Simulation summary

Q: What does rVV10 give for Zr₃S₄Te₂ [P-3m1, No. 164] (under 3 GPa pressure) (remark: without LO-TO splitting)?
A: The highest zone-center phonon frequency is 324 cm⁻¹.

Task: estimate the HSEsol result for La₃Ga₂ [I4/mmm, No. 139] (in the unit cell of La₃Cd₂) (remark: without LO-TO splitting).
Answer: highest zone-center phonon frequency 112 cm⁻¹

Task: estimate the r2SCAN+D3(BJ) result for Sn₂PtS₄Se₂ [C2/m, No. 12] (+1% (100) biaxial strain, out-of-plane dimension fixed) (remark: without LO-TO splitting).
Answer: highest zone-center phonon frequency 323 cm⁻¹

Q: What does GAM give for ZrNi₂Si₂ [I4/mmm, No. 139] (ε_biax = -0.75% in the (110) plane) (remark: without LO-TO splitting)?
A: The highest zone-center phonon frequency is 582 cm⁻¹.